Simulation summary

| compound | symmetry | system | theory | result |
|---|---|---|---|---|
| La-Ga-Sn compound La3Ga2Sn3 | Cmcm | (111) surface plane, top layer GaSn, then LaSn | r2SCAN | azimuthally averaged tensile surface stress 0.8 N/m |
| PrNi4Cd | F-43m | (311) surface, ending in Ni over Pr | r2SCAN | work function 3.47 eV |